| crystal | space group | method | remark | result |
|---|---|---|---|---|
| monoclinic ordered SnSe0.5S1.5 | Pm | HSE06 + spin-orbit coupling | - | undoped carriers of each sign (900 K) 4.1e+15 per cm³ |
| Sc2TeSe2 | Immm | r2SCAN + spin-orbit coupling | The undoped crystal's own electrons and holes change the coefficient by 10 μV/K or more up to 10¹⁸ per cm³ at 900 K, and the second set's often at heavier doping and lower temperature too. Those values hang on the gap, and on giving electrons and holes the same relaxation time. r2SCAN usually makes a gap too narrow. HSE06 gives these bands a gap of 1.16 eV | undoped carriers of each sign (600 K) 2.4e+16 per cm³; undoped carriers of each sign (900 K) 6.7e+17 per cm³ |
| AgAsSe2 | R-3m | r2SCAN + spin-orbit coupling | The undoped crystal's own electrons and holes change the coefficient by 10 μV/K or more up to 10¹⁹ per cm³ at 300 K, up to 10²⁰ at 600 K and up to 10²⁰ at 900 K, and the second set's often at heavier doping and lower temperature too. Those values, of which some even have their sign reversed, hang on the gap, and on giving electrons and holes the same relaxation time. r2SCAN usually makes a gap too narrow. HSE06 gives these bands a gap of 0.36 eV | undoped carriers of each sign (300 K) 3.4e+18 per cm³; undoped carriers of each sign (600 K) 3.5e+19 per cm³; undoped carriers of each sign (900 K) 1e+20 per cm³ |
| rock-salt terbium monoantimonide | - | HSE06 | - | undoped carriers of each sign (300 K) 4.2e+20 per cm³; undoped carriers of each sign (600 K) 4.3e+20 per cm³; undoped carriers of each sign (900 K) 4.6e+20 per cm³ |
| rhombohedral Bi8Te9 | R-3m | HSE06 + spin-orbit coupling | - | undoped carriers of each sign (300 K) 3.2e+19 per cm³; undoped carriers of each sign (600 K) 5.8e+19 per cm³; undoped carriers of each sign (900 K) 9.3e+19 per cm³ |
| cubic lead disulfide | Pa-3 | r2SCAN + spin-orbit coupling | The undoped crystal's own electrons and holes change the coefficient by 10 μV/K or more up to 10¹⁹ per cm³ at 900 K, and the second set's often at heavier doping and lower temperature too. Those values hang on the gap, and on giving electrons and holes the same relaxation time. r2SCAN usually makes a gap too narrow. HSE06 gives these bands a gap of 1.00 eV | undoped carriers of each sign (600 K) 1e+17 per cm³; undoped carriers of each sign (900 K) 2.3e+18 per cm³ |
| AgPSe3 | C2/m | HSE06 + spin-orbit coupling | - | undoped carriers of each sign (900 K) 2.9e+16 per cm³ |
| SbAsSe3 | P21/m | HSE06 + spin-orbit coupling | - | undoped carriers of each sign (300 K) 6.5e+14 per cm³; undoped carriers of each sign (600 K) 4e+17 per cm³; undoped carriers of each sign (900 K) 5.4e+18 per cm³ |
| monoclinic ZnSnSbAs | Cc | r2SCAN + spin-orbit coupling | The undoped crystal's own electrons and holes change the coefficient by 10 μV/K or more up to 10¹⁸ per cm³ at 300 K, up to 10¹⁹ at 600 K and up to 10¹⁹ at 900 K, and the second set's often at heavier doping and lower temperature too. Those values, of which some even have their sign reversed, hang on the gap, and on giving electrons and holes the same relaxation time. r2SCAN usually makes a gap too narrow. HSE06 gives these bands a gap of 0.45 eV | undoped carriers of each sign (300 K) 7.6e+16 per cm³; undoped carriers of each sign (600 K) 8.7e+17 per cm³; undoped carriers of each sign (900 K) 4.4e+18 per cm³ |
| K4ZnAs2 | R-3m | r2SCAN + spin-orbit coupling | The undoped crystal's own electrons and holes change the coefficient by 10 μV/K or more up to 10¹⁸ per cm³ at 900 K, and the second set's often at heavier doping and lower temperature too. Those values hang on the gap, and on giving electrons and holes the same relaxation time. r2SCAN usually makes a gap too narrow. HSE06 gives these bands a gap of 1.41 eV | undoped carriers of each sign (900 K) 1.3e+17 per cm³ |
| LaCuSnSe3 | P21/m | r2SCAN + spin-orbit coupling | The undoped crystal's own electrons and holes change the coefficient by 10 μV/K or more up to 10¹⁸ per cm³ at 900 K, and the second set's often at heavier doping and lower temperature too. Those values hang on the gap, and on giving electrons and holes the same relaxation time. r2SCAN usually makes a gap too narrow | undoped carriers of each sign (600 K) 1.1e+15 per cm³; undoped carriers of each sign (900 K) 1.2e+17 per cm³ |
| In2SiTe6 | C2/c | HSE06 + spin-orbit coupling | - | undoped carriers of each sign (600 K) 1.7e+15 per cm³; undoped carriers of each sign (900 K) 1.7e+17 per cm³ |
| monoclinic IrAsP | P2_1/c | r2SCAN + spin-orbit coupling | The undoped crystal's own electrons and holes change the coefficient by 10 μV/K or more up to 10¹⁸ per cm³ at 900 K, and the second set's often at heavier doping and lower temperature too. Those values hang on the gap, and on giving electrons and holes the same relaxation time. r2SCAN usually makes a gap too narrow. HSE06 gives these bands a gap of 1.30 eV | undoped carriers of each sign (600 K) 1e+16 per cm³; undoped carriers of each sign (900 K) 4.5e+17 per cm³ |
| rhombohedral VFe4AlSi2 | R-3m | r2SCAN + spin-orbit coupling | The undoped crystal's own electrons and holes change the coefficient by 10 μV/K or more up to 10¹⁸ per cm³ at 600 K and up to 10¹⁹ at 900 K, and the second set's often at heavier doping and lower temperature too. Those values hang on the gap, and on giving electrons and holes the same relaxation time | undoped carriers of each sign (600 K) 9.9e+17 per cm³; undoped carriers of each sign (900 K) 1.9e+19 per cm³ |
| rock-salt thulium monophosphide | - | r2SCAN + spin-orbit coupling | The undoped crystal's own electrons and holes change the coefficient by 10 μV/K or more up to 10²¹ per cm³ at 300 K, up to 10²¹ at 600 K and up to 10²¹ at 900 K, and the second set's often at heavier doping and lower temperature too. Those values, of which some even have their sign reversed, hang on the overlap, and on giving electrons and holes the same relaxation time. r2SCAN can close a real gap. In the DFT code and without spin-orbit coupling, HSE06 gives these bands no gap | undoped carriers of each sign (300 K) 3.5e+20 per cm³; undoped carriers of each sign (600 K) 3.6e+20 per cm³; undoped carriers of each sign (900 K) 3.9e+20 per cm³ |
| rhombohedral NaSmTe2 | R-3m | HSE06 | - | undoped carriers of each sign (900 K) 2.8e+15 per cm³ |